Calculations on KInO4H4 (I-4) with r2SCAN yield a net spin moment of 0.00 μB/atom. Calculations on Na2TlLuO4 (P2/c) with r2SCAN yield a net spin moment of 0.00 μB/atom. Calculations on yttrium cadmium telluride (Y3CdTe4) (Pm-3m) with PBE yield a net spin moment of 0.00 μB/atom. With r2SCAN, we obtain for Rh6ZrSiB3 (P-6m2) a net spin moment of 0.00 μB/atom. Calculations on LiGeSbTe3 (P3_1) with r2SCAN+rVV10 yield a net spin moment of 0.00 μB/atom. Calculations on KLiBaH4 (I4mm) with rev-vdW-DF2 yield a net spin moment of 0.00 μB/atom. With r2SCAN+rVV10, we obtain for LiSiS (P-3m1) a net spin moment of 0.00 μB/atom. With r2SCAN+U, we obtain for sodium tungsten oxide (Na4WO5) (P-1) a net spin moment of 0.00 μB/atom. Calculations on the La-Lu compound La7Lu (P-6m2) with r2SCAN+rVV10 yield a net spin moment of 0.03 μB/atom. With rev-vdW-DF2, we obtain for alpha-Bi2Te3 a net spin moment of 0.00 μB/atom. Calculations on radium lead fluoride (RaPb2F6) (I4/mmm) with HSE06 yield a net spin moment of 0.00 μB/atom. Calculations on Ti2O6Te (P2_1) with r2SCAN+D4 yield a net spin moment of 0.00 μB/atom. With r2SCAN, we obtain for calcium tin oxide (CaSn2O5) (Cmcm) a net spin moment of 0.00 μB/atom. Calculations on HfSiTe4 (C2/m) with r2SCAN+rVV10 yield a net spin moment of 0.00 μB/atom. With r2SCAN, we obtain for RhIrO4 (I41md) (remark: the magnetic order is undecided) a net spin moment of 0.05 μB/atom. Calculations on Nb3N4 (I-4m2) with r2SCAN yield a net spin moment of 0.00 μB/atom. With r2SCAN+rVV10, we obtain for potassium calcium iodide (KCaI3) (R-3c) a net spin moment of 0.00 μB/atom. Calculations on cesium titanium molybdenum oxide (Cs2TiMo3O12) (R3) with BEEF-vdW yield a net spin moment of 0.00 μB/atom. With r2SCAN, we obtain for Na3BO3 (Cmcm) a net spin moment of 0.00 μB/atom. Calculations on BiAc2SbO2 (P-4m2) with r2SCAN+rVV10 yield a net spin moment of 0.00 μB/atom. With r2SCAN, we obtain for aluminum titanium nitride (AlTi4N5) (P4/nmm) a net spin moment of 0.00 μB/atom. With r2SCAN+rVV10, we obtain for Na5C2N7 (P-1) a net spin moment of 0.00 μB/atom. Calculations on CdAlCl4 (P-1) with r2SCAN+D4 yield a net spin moment of 0.00 μB/atom. Calculations on Sn3Se2Br2 (C2/m) with r2SCAN+rVV10 yield a net spin moment of 0.00 μB/atom.